When the reaction [C6H6N]H* + Hf(NMe2)4 → [C6H6N]Hf(NMe2)3* + HNMe2 (Hf(NMe2)4 = tetrakis(dimethylamido)hafnium) at a full inhibitor layer of aniline (bound by aniline → aniline*; 0.9 per nm²) on amorphous Al2O3 with 7.2 F per nm² (1.11 nm² cell, gas at 10 Pa) is calculated with transition-state theory on HSE06-D3(BJ)//r²SCAN+rVV10 (remark: not checked against measurements; an unconfirmed saddle; one patch of a glass that a learned potential made; the slab has a lower form; with estimated vibrations), the log10 of net reaction events per site per second at 150 °C, disregarding competing reactions is 4.1, the log10 of net reaction events per site per second at 250 °C, disregarding competing reactions is 4.0 and the log10 of net reaction events per site per second at 350 °C, disregarding competing reactions is 3.1.
We ran transition-state theory on r²SCAN+rVV10 on the reaction Ru(tmm)(CO)3 → Ru(tmm)(CO)2* + CO* (Ru(tmm)(CO)3 = tricarbonyl(trimethylenemethane)ruthenium) at a full inhibitor layer of (dimethylamino)trimethylsilane (bound by SiMe3(NMe2) → SiC5H14N* + ½ H2; 2.0 per nm²) on clean cobalt (0001) surface (1.47 nm² cell, gas at 10 Pa) (remark: not checked against measurements; from a constrained structure, not a true saddle; the inhibitors move aside, over an unknown barrier; the product can fall back, so it assumes a further step that takes 1 s; the top may be a constrained point on the way into the layer; with estimated vibrations) and found that its log10 of net reaction events per site per second at 150 °C, disregarding competing reactions is 3.1, its log10 of net reaction events per site per second at 250 °C, disregarding competing reactions is 2.3 and its log10 of net reaction events per site per second at 350 °C, disregarding competing reactions is 0.3.
When the reaction MoO2Cl2 → MoO2Cl2* (between the inhibitors) at a full inhibitor layer of 3-hexyne (bound by hexyne + H* → C6H11*; 2.8 per nm²), less one molecule per cell, on wurtzite-type CoO(0001) surface with a bridging OH coverage of 5.7 nm⁻² (model of the native oxide of Co) (1.40 nm² cell, gas at 10 Pa) is calculated with transition-state theory on optB88-vdW//r²SCAN+rVV10 (remark: not checked against measurements; a lower path may exist; a surface atom is drawn up, over an unknown barrier; from a constrained structure, not a true saddle; the reference layer relaxed to a lower form; the top may be a constrained point on the way into the layer; this method nearly closes the oxide's gap; with estimated vibrations), the log10 of net reaction events per site per second at 250 °C, disregarding competing reactions is -5.6, the log10 of net reaction events per site per second at 400 °C, disregarding competing reactions is -1.4 and the log10 of net reaction events per site per second at 550 °C, disregarding competing reactions is -1.0.
We ran transition-state theory on ωB97M-V//r²SCAN+rVV10 on the reaction Ru(PhEt)(Et-chd) → Ru(PhEt)* + Et-chd (Ru(PhEt)(Et-chd) = (1-ethyl-1,4-cyclohexadiene)(ethylbenzene)ruthenium) on bare amorphous HfO₂ surface (1.19 nm² cell, gas at 10 Pa) (remark: r2SCAN+rVV10 missed its lab check on sticking probabilities; a lower path may exist; crowded by its periodic images; one patch of a glass that a learned potential made) and found that its log10 of net reaction events per site per second at 150 °C, disregarding competing reactions is -4.1, its log10 of net reaction events per site per second at 250 °C, disregarding competing reactions is -0.4, its log10 of net reaction events per site per second at 350 °C, disregarding competing reactions is 1.5 and its log10 of net reaction events per site per second at 450 °C, disregarding competing reactions is 1.5.
When the reaction MoCl5 → MoCl4* + Cl* at a full inhibitor layer of ethanol (bound by EtOH + OH* → C2H5O* + H2O; 4.5 per nm²), less one molecule per cell, on hydroxylated m-ZrO₂(-111) surface (4.5 bridging OH/nm²) (1.33 nm² cell, gas at 10 Pa) is calculated with transition-state theory on HSE06-D3(BJ)//r²SCAN+rVV10 (remark: not checked against measurements; from a constrained structure, not a true saddle; in the adsorbed product the ligand only bridges to the surface; no saddle was found; other bonds change too; the product can fall back, so it assumes a further step that takes 1 s; with estimated vibrations), the log10 of net reaction events per site per second at 250 °C, disregarding competing reactions is 4.1, the log10 of net reaction events per site per second at 400 °C, disregarding competing reactions is 4.1 and the log10 of net reaction events per site per second at 550 °C, disregarding competing reactions is 4.0.
We ran transition-state theory on rev-vdW-DF2//r²SCAN+rVV10 on the reaction Ru(dmbd)(CO)2* + H2 → Ru(dmbd)(CO)(H2)* + CO on amorphous MoO3 with 4.1 OH per nm² (a model of molybdenum's native oxide), carrying the product of Ru(dmbd)(CO)3 → Ru(dmbd)(CO)2* + CO (1.46 nm² cell, gas at 10 Pa) (remark: not checked against measurements; from a constrained structure, not a true saddle; its electronic state is in doubt; one patch of a glass that a learned potential made; the precursor's own reaction is doubtful; with estimated vibrations) and found that its log10 of net reaction events per site per second at 150 °C, disregarding competing reactions is -13.6, its log10 of net reaction events per site per second at 250 °C, disregarding competing reactions is -10.3, its log10 of net reaction events per site per second at 350 °C, disregarding competing reactions is -8.0 and its log10 of net reaction events per site per second at 450 °C, disregarding competing reactions is -6.3.
We ran transition-state theory on ωB97M-V//r²SCAN+rVV10 on the reaction O-[C3H9Si]* + Hf(NMe2)4 → O-Hf(NMe2)3* + [C3H9Si]NMe2 (Hf(NMe2)4 = tetrakis(dimethylamido)hafnium) at a full inhibitor layer of (dimethylamino)trimethylsilane (bound by SiMe3(NMe2) + H* → SiC3H9* + C2H7N; 2.5 per nm²) on amorphous Si₂N₂O surface terminated with 1.7 NH₂, 3.4 OH and 3.4 NH groups per nm² (1.18 nm² cell, gas at 10 Pa) (remark: not checked against measurements; an unconfirmed saddle; its edge-sharing tetrahedra may be unusually reactive; one patch of a glass that a learned potential made; the slab has a lower form; with estimated vibrations) and found that its log10 of net reaction events per site per second at 150 °C, disregarding competing reactions is -32.0, its log10 of net reaction events per site per second at 250 °C, disregarding competing reactions is -27.6 and its log10 of net reaction events per site per second at 350 °C, disregarding competing reactions is -24.6.
When the reaction Ru(tmm)(CO)3 → Ru(tmm)(CO)2* + CO (Ru(tmm)(CO)3 = tricarbonyl(trimethylenemethane)ruthenium) at a full inhibitor layer of butanethiol (bound by BuSH + NH2* → C4H9S* + NH3; 3.4 per nm²) on Si(100)-(2×1) surface with one NH₂ and one H per dimer and all NH₂ groups aligned on one side of the row (1.18 nm² cell, gas at 10 Pa) is calculated with transition-state theory on r²SCAN+rVV10 (remark: not checked against measurements; a higher saddle may lie on the way; with estimated vibrations), the log10 of net reaction events per site per second at 150 °C, disregarding competing reactions is -24.6, the log10 of net reaction events per site per second at 250 °C, disregarding competing reactions is -19.9 and the log10 of net reaction events per site per second at 350 °C, disregarding competing reactions is -16.7.
When the reaction Ru(tmm)(CO)3 → Ru(tmm)(CO)2* + CO (Ru(tmm)(CO)3 = tricarbonyl(trimethylenemethane)ruthenium) on Si₀.₅Ge₀.₅(100) with Si-OH and Ge-H on every dimer, zigzagging between the two sides of the row (1.22 nm² cell, gas at 10 Pa) is calculated with transition-state theory on r²SCAN+rVV10 (remark: this method missed its lab check on sticking probabilities; one random arrangement of the alloy; with estimated vibrations), the log10 of net reaction events per site per second at 150 °C, disregarding competing reactions is -14.7, the log10 of net reaction events per site per second at 250 °C, disregarding competing reactions is -12.2, the log10 of net reaction events per site per second at 350 °C, disregarding competing reactions is -10.5 and the log10 of net reaction events per site per second at 450 °C, disregarding competing reactions is -9.2.
We ran transition-state theory on rev-vdW-DF2//r²SCAN+rVV10 on the reaction Si2Cl6 → Si2Cl5* + Cl* at a full inhibitor layer of butanethiol (bound by BuSH → C4H9S* + ½ H2; 6.1 per nm²) on clean tungsten (110) surface (1.48 nm² cell, gas at 10 Pa) (remark: not checked against measurements; from a constrained structure, not a true saddle; the final products' energy is unknown; the inhibitors move aside, over an unknown barrier; with estimated vibrations) and found that its log10 of net reaction events per site per second at 250 °C, disregarding competing reactions is -66.1, its log10 of net reaction events per site per second at 400 °C, disregarding competing reactions is -51.5 and its log10 of net reaction events per site per second at 550 °C, disregarding competing reactions is -42.2.
When the reaction GaMe3 → GaMe2* + Me* (GaMe3 = trimethylgallium) at a full inhibitor layer of butanethiol (bound by BuSH → C4H9S* + ½ H2; 5.6 per nm²) on bare TiN(100) surface (1.78 nm² cell, gas at 10 Pa) is calculated with transition-state theory on rev-vdW-DF2//r²SCAN+rVV10 (remark: not checked against measurements; from a constrained structure, not a true saddle; its electronic state is in doubt; the final products' energy is unknown; the inhibitors move aside, over an unknown barrier; the reference layer relaxed to a lower form; with estimated vibrations), the log10 of net reaction events per site per second at 150 °C, disregarding competing reactions is -42.4, the log10 of net reaction events per site per second at 250 °C, disregarding competing reactions is -34.5 and the log10 of net reaction events per site per second at 350 °C, disregarding competing reactions is -29.2.
We ran transition-state theory on optB88-vdW//r²SCAN+rVV10 on the reaction O-H* + Ni(dmap)2 → O-Ni(dmap)* + Hdmap (Ni(dmap)2 = bis(1-dimethylamino-2-propoxo)nickel) at a full inhibitor layer of (dimethylamino)trimethylsilane (bound by SiMe3(NMe2) + H* → SiC3H9* + C2H7N; 2.8 per nm²), less one molecule per cell, on amorphous SiO2 with 4.1 OH per nm² (1.45 nm² cell, gas at 10 Pa) (remark: not checked against measurements; its electronic state is in doubt; no saddle was found; one patch of a glass that a learned potential made; the products lie above the transition state; the slab has a lower form; with estimated vibrations) and found that its log10 of net reaction events per site per second at 150 °C, disregarding competing reactions is -1.1, its log10 of net reaction events per site per second at 250 °C, disregarding competing reactions is 0.2 and its log10 of net reaction events per site per second at 350 °C, disregarding competing reactions is 1.0.
We ran transition-state theory on optB88-vdW//r²SCAN+rVV10 on the reaction [C6H6N]* + TiBr4 → Br* + [C6H6N]TiBr3 at a full inhibitor layer of aniline (bound by aniline → C6H6N* + ½ H2; 5.4 per nm²), less one molecule per cell, on clean copper (111) surface (1.48 nm² cell, gas at 10 Pa) (remark: not checked against measurements; a lower path may exist; from a constrained structure, not a true saddle; the top may be a constrained point on the way into the layer; with estimated vibrations) and found that its log10 of net reaction events per site per second at 250 °C, disregarding competing reactions is -11.3, its log10 of net reaction events per site per second at 400 °C, disregarding competing reactions is -8.8 and its log10 of net reaction events per site per second at 550 °C, disregarding competing reactions is -7.2.
When the reaction C4H7O* → C3H7* + CO* at a full inhibitor layer of butanoic acid (bound by nPrCOOH → C4H7O* + O* + ½ H2; 3.9 per nm²) on bare Mo(110) (1.54 nm² cell) is calculated with transition-state theory on rev-vdW-DF2//r²SCAN+rVV10 (remark: r2SCAN+rVV10 missed its lab check on layers' densities and losses; faster ways of decomposing weren't searched; the product can fall back, so it assumes a further step that takes 1 s; the products may lie far above their lowest places; with estimated vibrations), the log10 of net reaction events per site per second at 150 °C, disregarding competing reactions is -15.3, the log10 of net reaction events per site per second at 250 °C, disregarding competing reactions is -12.4 and the log10 of net reaction events per site per second at 350 °C, disregarding competing reactions is -10.5.
We ran transition-state theory on rev-vdW-DF2//r²SCAN+rVV10 on the reaction HfCp2Me2 → C12H15Hf* + H* (by C-H scission; HfCp2Me2 = bis(cyclopentadienyl)dimethylhafnium) at a full inhibitor layer of bis(dimethylamino)dimethylsilane (bound by SiMe2(NMe2)2 → SiC6H17N2* + ½ H2; 1.9 per nm²), less one molecule per cell, on clean ruthenium (0001) surface (1.57 nm² cell, gas at 10 Pa) (remark: not checked against measurements; assumes that the H is carried off; with estimated vibrations) and found that its log10 of net reaction events per site per second at 150 °C, disregarding competing reactions is 4.1, its log10 of net reaction events per site per second at 250 °C, disregarding competing reactions is 4.1 and its log10 of net reaction events per site per second at 350 °C, disregarding competing reactions is 3.8.
We ran transition-state theory on rev-vdW-DF2//r²SCAN+rVV10 on the reaction Ru(EtCp)2 → C14H17Ru* + H* (by C-H scission; Ru(EtCp)2 = bis(ethylcyclopentadienyl)ruthenium) at a full inhibitor layer of acetic acid (bound by AcOH + OH* → C2H3O2* + H2O; 3.8 per nm²) on disordered RuO₂ layer on Ru(0001), with 3.8 OH per nm² (a model of ruthenium's native oxide) (1.57 nm² cell, gas at 10 Pa) (remark: not checked against measurements; an unconfirmed saddle; its electronic state is in doubt; one patch of a glass that a learned potential made; the product can fall back, so it assumes a further step that takes 1 s; with estimated vibrations) and found that its log10 of net reaction events per site per second at 150 °C, disregarding competing reactions is -17.4, its log10 of net reaction events per site per second at 250 °C, disregarding competing reactions is -16.9 and its log10 of net reaction events per site per second at 350 °C, disregarding competing reactions is -16.5.
We ran transition-state theory on optB88-vdW//r²SCAN+rVV10 on the reaction Hf(NO3)4 → HfN2O7* + NO2* + NO3* (in which further bonds part too) on bare cubic TaN(100), distorted (1.54 nm² cell, gas at 10 Pa) (remark: r2SCAN+rVV10 missed its lab check on sticking probabilities; a lower, reacted state exists; a structure isn't fully relaxed; an upper limit; its electronic state is in doubt; no saddle was found; other bonds change too; the ideal slab's distortion is peculiar to this cell) and found that its log10 of net reaction events per site per second at 150 °C, disregarding competing reactions is 4.1, its log10 of net reaction events per site per second at 250 °C, disregarding competing reactions is 4.0, its log10 of net reaction events per site per second at 350 °C, disregarding competing reactions is 4.0 and its log10 of net reaction events per site per second at 450 °C, disregarding competing reactions is 4.0.